Cd$_4$PbS$_4$Se (R3m, rhombohedral)
functional: WC
hole eff. mass (directional harmonic avg.): 0.403 m_0

Mn$_2$AlGe (I4mm, tetragonal), uniaxial [110] strain of +2%
functional: PBEsol
average v$_F$: 1.967 10⁵ m/s
E$_{strained}$ − E$_{unstrained}$: 4.070 meV per atom
uniaxial stress (tension positive): 4.978 GPa

YAlSbAsO8 (I-4m2)
functional: AM05
cell volume per atom: 12.4 Å^3/atom

RbCuSeTe$_2$ (C2/c, monoclinic)
functional: HSE06
remark: doubtful: it includes the strain energy of another functional's geometry
enthalpy of formation: -0.41 eV/atom